| Formula | System | Method | Remark | Energy of segregation from the same kind of site in bulk TiSi2 to the most stable site (negative if bound) [eV] |
|---|---|---|---|---|
| interstitial H solute at the (113) twin grain boundary in C54-type TiSi2 | 1.4 solute atoms nm⁻², cell setting with a shortest and c longest | DFT-PBEsol | not checked against measurements | -0.58 |